With DFT-HSE06, we obtain for a (11-20) slab of LiBaP (P6₃/mmc, No. 194) (9.0 Å thick) an electron affinity of 1.79 eV.